[r²SCAN+rVV10] BaO (baria) (space group P6_3/mmc): relative energy of the rock-salt form = -69 meV per atom